First-principles data

At the HSE level, Bi₂MgSnO₆ [R3] shows a calculated minimum vertical gap between the valence and conduction bands of 4.47 eV.